First-principles data

r2SCAN predicts that the cadmium mercury zinc sulfide CdHg6ZnS8 (P-42m, no. 111) has an a-axis length of 5.847 Å and a length of lattice vector c of 11.71 Å.
r2SCAN gives a (0 1 0) slab of strontium platinum tin arsenide SrPt2SnAs (P21/m, no. 11) (6.7 Å thick layer) an electronic DOS in a window of about ±0.2 eV centered on the Fermi energy of 0.558 states/eV per atom.
r2SCAN gives a substitutional Hg impurity at the Al site (Hg_Al) (8-fold site) in Rh2PdAl3 intermetallic (P4/mmm, no. 123) (doped with 16.7% mercury) an electronic DOS in a window of about ±0.4 eV centered on the Fermi energy of 0.296 states/eV per atom.
PBEsol gives the (110) surface of TiTaCo2 (P4/mmm) (8.0 Å film) an E_vac − EF of 4.4 eV.
PBEsol predicts that Ru2Ir3Co2 (C2/m) has a polycrystalline P-wave velocity of 5.884 km/s, a S-wave velocity of the polycrystalline material of 3.451 km/s and a θD^el of 486.2 K.
r2SCAN gives a (0 1 0) slab of strontium rhodium boride SrRh2B2 (Fddd, no. 70) (7.0 Å thick layer) a calculated VBM–CBM gap of 0.0 eV.
HSEsol gives a (0 1 0) slab of manganese cobalt aluminum boride MnCoAlB2 (Amm2, no. 38) (7.2 Å thick layer) an electronic DOS in a window of about ±0.2 eV centered on the Fermi energy of 0.196 states/eV per atom, a spin polarisation in the vicinity of the Fermi level of 28.35 % and a maximum local spin moment of 3.398 μ_B.
r2SCAN predicts that a substitutional Au impurity at the Pt site (Au_Pt) (site 1 of 3) in strontium hafnium platinum germanide Sr2HfPt4Ge3 (C222, no. 21) (on 1 of 12 sublattice sites) (remark: doubtful: two programs disagree under PBEsol) has a length of lattice vector c of 10.86 Å.
PBEsol predicts that GeSi9C2 (Pmm2, no. 25) has an electronic DOS in a window of about ±0.4 eV centered on the Fermi energy of 0.073 states/eV per atom.
HSE06 predicts that a substitutional Ag impurity at the Hg site (Ag_Hg) in mercury chromium selenide HgCr2Se4 (I41/amd, no. 141) (on 1 of 4 sublattice sites) has an energy of substitution of 0.6 eV.
HISS+SOC predicts that a (1 0 0) slab of LuAu3 intermetallic (Pmmn, no. 59) (9.8 Å thick layer) (remark: doubtful: it includes the strain energy of another functional's geometry) has a surface energy per unit area of 1.1 J m-2.
HSE06+D3(BJ) predicts that the hafnium zirconium titanium telluride HfZrTiTe6 (P3m1, no. 156) has an electronic DOS in a window of about ±0.4 eV centered on the Fermi energy of 0.242 states/eV per atom.